C5H9NS2 in P-1 by r²SCAN with spin–orbit coupling -> valence spin splitting 0.00 meV, valence spin splitting coefficient α 0.00 eV Å, conduction spin splitting 0.00 meV, conduction spin splitting coefficient α 0.00 eV Å
tetragonal BaZrN₂ in No. 129 by r²SCAN with spin–orbit coupling -> valence spin splitting 0.00 meV, valence spin splitting coefficient α 0.00 eV Å, conduction spin splitting 0.00 meV, conduction spin splitting coefficient α 0.00 eV Å
Ca4N2Te in Cmcm by r²SCAN with spin–orbit coupling -> valence spin splitting 0.00 meV, valence spin splitting coefficient α 0.00 eV Å, conduction spin splitting 0.00 meV, conduction spin splitting coefficient α 0.00 eV Å
PKU-5 (Al4B6O15) by r²SCAN with spin–orbit coupling -> valence spin splitting 1 meV, conduction spin splitting 0.00 meV
tetragonal CeTa₄O₁₂ in No. 139 by r²SCAN with spin–orbit coupling -> valence spin splitting 0.00 meV, valence spin splitting coefficient α 0.00 eV Å, conduction spin splitting 0.00 meV, conduction spin splitting coefficient α 0.00 eV Å
orthorhombic Ag₂GeO₃ in No. 19 by r²SCAN with spin–orbit coupling -> valence spin splitting 2 meV, conduction spin splitting 0.00 meV
rhombohedral NaInI₂ in No. 160 by r²SCAN with spin–orbit coupling -> valence spin splitting 0.00 meV, conduction spin splitting 87 meV
C4H10N8O8 in P21/c by r²SCAN with spin–orbit coupling -> valence spin splitting 0.00 meV, valence spin splitting coefficient α 0.00 eV Å, conduction spin splitting 0.00 meV, conduction spin splitting coefficient α 0.00 eV Å
Ce5Y2O13 in R3m by r²SCAN with spin–orbit coupling -> valence spin splitting 29 meV, conduction spin splitting 3 meV
C2H12ClNNa2O8P2 in P21/m by r²SCAN with spin–orbit coupling -> valence spin splitting 0.00 meV, valence spin splitting coefficient α 0.00 eV Å, conduction spin splitting 0.00 meV, conduction spin splitting coefficient α 0.00 eV Å
rhombohedral Li₂PbGeCl₆ in No. 146 by r²SCAN with spin–orbit coupling -> valence spin splitting 15 meV, valence spin splitting coefficient α 0.09 eV Å, conduction spin splitting 210 meV, conduction spin splitting coefficient α 0.79 eV Å
monoclinic TlBr₄ in No. 12 by r²SCAN with spin–orbit coupling -> valence spin splitting 0.00 meV, valence spin splitting coefficient α 0.00 eV Å, conduction spin splitting 0.00 meV, conduction spin splitting coefficient α 0.00 eV Å
hexagonal Ba₅(AsO₄)₃Cl in No. 176 by r²SCAN with spin–orbit coupling -> valence spin splitting 0.00 meV, valence spin splitting coefficient α 0.00 eV Å, conduction spin splitting 0.00 meV, conduction spin splitting coefficient α 0.00 eV Å
monoclinic Ca₆As₂PN in No. 14 by r²SCAN with spin–orbit coupling -> valence spin splitting 0.00 meV, valence spin splitting coefficient α 0.00 eV Å, conduction spin splitting 0.00 meV, conduction spin splitting coefficient α 0.00 eV Å
monoclinic TlCaO₂Br in No. 11 by r²SCAN with spin–orbit coupling -> valence spin splitting 0.00 meV, valence spin splitting coefficient α 0.00 eV Å, conduction spin splitting 0.00 meV, conduction spin splitting coefficient α 0.00 eV Å
triclinic C₁₅H₁₀ClFO in No. 2 by r²SCAN with spin–orbit coupling -> valence spin splitting 0.00 meV, valence spin splitting coefficient α 0.00 eV Å, conduction spin splitting 0.00 meV, conduction spin splitting coefficient α 0.00 eV Å
triclinic C₂₄H₃₂N₈O₆S₂ in No. 2 by r²SCAN with spin–orbit coupling -> valence spin splitting 0.00 meV, valence spin splitting coefficient α 0.00 eV Å, conduction spin splitting 0.00 meV, conduction spin splitting coefficient α 0.00 eV Å
monoclinic Sc₄N₂Se₃ in No. 12 by r²SCAN with spin–orbit coupling -> valence spin splitting 0.00 meV, valence spin splitting coefficient α 0.00 eV Å, conduction spin splitting 0.00 meV, conduction spin splitting coefficient α 0.00 eV Å
RbAcCr2O8 in P-3m1 by r²SCAN with spin–orbit coupling -> valence spin splitting 0.00 meV, valence spin splitting coefficient α 0.00 eV Å, conduction spin splitting 0.00 meV, conduction spin splitting coefficient α 0.00 eV Å
monoclinic Rb₂SiS₄ in No. 12 by r²SCAN with spin–orbit coupling -> valence spin splitting 0.00 meV, valence spin splitting coefficient α 0.00 eV Å, conduction spin splitting 0.00 meV, conduction spin splitting coefficient α 0.00 eV Å
monoclinic Sn₂P₂Se₆ in No. 14 by r²SCAN with spin–orbit coupling -> valence spin splitting 0.00 meV, valence spin splitting coefficient α 0.00 eV Å, conduction spin splitting 0.00 meV, conduction spin splitting coefficient α 0.00 eV Å
Na2BiPaO6 in R3 by r²SCAN with spin–orbit coupling -> valence spin splitting 13 meV, valence spin splitting coefficient α 0.17 eV Å, conduction spin splitting 4 meV, conduction spin splitting coefficient α 0.09 eV Å
monoclinic Li₂BaThBr₈ in No. 10 by r²SCAN with spin–orbit coupling -> valence spin splitting 0.00 meV, valence spin splitting coefficient α 0.00 eV Å, conduction spin splitting 0.00 meV, conduction spin splitting coefficient α 0.00 eV Å
triclinic Na₂Cd₃(P₂O₇)₂ in No. 2 by r²SCAN with spin–orbit coupling -> valence spin splitting 0.00 meV, valence spin splitting coefficient α 0.00 eV Å, conduction spin splitting 0.00 meV, conduction spin splitting coefficient α 0.00 eV Å
cubic Fr₂SiF₆ in No. 225 by r²SCAN with spin–orbit coupling -> valence spin splitting 0.00 meV, valence spin splitting coefficient α 0.00 eV Å, conduction spin splitting 0.00 meV, conduction spin splitting coefficient α 0.00 eV Å
orthorhombic Mg₂NiO₄ in No. 74 by r²SCAN with spin–orbit coupling -> valence spin splitting 0.00 meV, valence spin splitting coefficient α 0.00 eV Å, conduction spin splitting 0.00 meV, conduction spin splitting coefficient α 0.00 eV Å
monoclinic ZrVO₄F in No. 12 by r²SCAN with spin–orbit coupling -> valence spin splitting 0.00 meV, valence spin splitting coefficient α 0.00 eV Å, conduction spin splitting 0.00 meV, conduction spin splitting coefficient α 0.00 eV Å
C6H14O5 in P21 by r²SCAN with spin–orbit coupling -> valence spin splitting 1 meV, conduction spin splitting 0.00 meV
triclinic C₁₄H₈Cl₅O₃PS in No. 2 by r²SCAN with spin–orbit coupling -> valence spin splitting 0.00 meV, valence spin splitting coefficient α 0.00 eV Å, conduction spin splitting 0.00 meV, conduction spin splitting coefficient α 0.00 eV Å
monoclinic C₁₂H₁₂O₂ in No. 14 by r²SCAN with spin–orbit coupling -> valence spin splitting 0.00 meV, valence spin splitting coefficient α 0.00 eV Å, conduction spin splitting 0.00 meV, conduction spin splitting coefficient α 0.00 eV Å
Rb2BaO2 in P21/c by r²SCAN with spin–orbit coupling -> valence spin splitting 0.00 meV, valence spin splitting coefficient α 0.00 eV Å, conduction spin splitting 0.00 meV, conduction spin splitting coefficient α 0.00 eV Å
monoclinic SbPS₄ in No. 11 by r²SCAN with spin–orbit coupling -> valence spin splitting 0.00 meV, valence spin splitting coefficient α 0.00 eV Å, conduction spin splitting 0.00 meV, conduction spin splitting coefficient α 0.00 eV Å